formula  space group  system  method  remark  surface formation energy [J/m²]
Ba3MgGe2  Ibam  (100) surface, 11.5 Å film  r²SCAN+D3(BJ)  -  0.77
RuNi5Al6  Cmmm  (010) surface, 18.4 Å film  OFR2  doubtful: it includes the strain energy of another functional's geometry  1.79
Co1 Ge1 Sc2 Si1  No. 12  (010) face, t$_{film}$ = 3.9 Å  GAM  doubtful: it includes the strain energy of another functional's geometry  2.02
Ca1 Co1 Ru1 Si2  No. 119  (100) face, t$_{film}$ = 8.0 Å  MS-B86bl  doubtful: it includes the strain energy of another functional's geometry  1.93